We ran r2SCAN ΔSCF on a Zn atom (neighbours O at 1.90, 1.96 and 2.10 Å; H at 1.72 Å; nearest metal Zn at 2.94 Å; 1.72 Å from the defect) at an O vacancy holding one H (charge -1; as H on metal; the missing O was bonded to 3 In and 1 Zn; nearest metals In at 2.1 Å, Zn at 2.3 Å, In at 2.5 Å, In at 2.8 Å and Ga at 3.0 Å) in am-InGaZnO4 (remark: not checked against measurements; a learned potential made the glass; it may ionize in a larger cell; metals trap two of the electrons, and in HSE06 such forms are almost never as stable as charge +1; includes a lasting rearrangement of the glass; without the cell's charged background, about 0.2 eV higher per unit of positive charge) and found that its Zn 2p core-level shift (CLS) from the mean Zn binding energy in the pristine film is 0.25 eV.